According to r²SCAN, a neutral Pt-on-Ni antisite (site 3 of 3) in MoPt6Ni5 (Cmmm) (36-atom cell) has a density of states within about 0.4 eV of the Fermi level of 0.930 states/eV per atom, a spin polarisation near the Fermi level of -40.67 %, a net spin moment of the cell of 12.21 μB and a largest spin moment on one atom of 0.899 μB.